DFT results

ZrIrSi [Pnma] by MACE-MPA-0 (machine-learned potential) → volume 16 Å^3/atom